RuRh2Pt6 (001) [C2/m] (7.8 Å thick film) was studied in GGA-PBEsol, where its surface energy equals 2.7 J/m2.

Within GGA-PBEsol, TaW3Si8 (001) [C2/m] (4.0 Å thick film) is found to have a surface energy of 2.5 J/m2.

Within HSE, Ca2Ag (10-10) [P-62m] (14.1 Å thick film) (remark: doubtful: it includes the strain energy of another functional's geometry) is found to have a surface energy of 0.5 J/m2.

Within HSE, the (10-10) surface of Hf4CN3 [P-3m1] (5.5 Å film) (remark: doubtful: it includes the strain energy of another functional's geometry) is found to have a surface energy of 2.4 J/m2.

Within HSE, WCo (11-20) [R-3m] (6.7 Å thick film) (remark: doubtful: it includes the strain energy of another functional's geometry) is found to have a surface energy of 3.0 J/m2.

Within MS-B86bl, NbCuTe2 (001) [P2_1/m] (13.8 Å thick film) (remark: doubtful: it includes the strain energy of another functional's geometry) is found to have a surface energy of 0.4 J/m2.

Pt2Ni (100) [I4/mmm] (6.8 Å thick film) was studied in r²SCAN, where its surface energy equals 2.2 J/m2.

LaZrCu (100) [Cmcm] (10.1 Å thick film) was studied in r²SCAN, where its surface energy equals 1.2 J/m2.

BeCd2O3 (110) [Cmc2_1] (5.0 Å thick film) was studied in SG4 (remark: doubtful: it includes the strain energy of another functional's geometry), where its surface energy equals 1.2 J/m2.

Within mBEEF, MgPtIn (110) [F-43m] (8.9 Å thick film) (remark: doubtful: it includes the strain energy of another functional's geometry) is found to have a surface energy of 0.9 J/m2.

The (100) surface of Fr5Br4I [Immm] (7.9 Å film) was studied in PET-MAD-S 1.6+D3(BJ) (machine-learned potential), where its surface energy equals 0.2 J/m2.

Within r²SCAN, the (010) surface of Mg3S2Se [Immm] (7.9 Å film) is found to have a surface energy of 0.5 J/m2.